Calculated properties

Al2O3/In0.5Ga0.5As(110) interface with a nearby indium vacancy, 7.0 Å into the In0.5Ga0.5As from interface 2, the lower (110) face of In0.5Ga0.5As against Al2O3, at a site bonded to 4 As by HISS (remark: one site in one model; a metastable level in HSE06; the same calculation in HSE06 missed its lab check) → 0/-1 trap level above the In0.5Ga0.5As valence band edge 0.46 eV, -1/-2 trap level above the In0.5Ga0.5As valence band edge 0.66 eV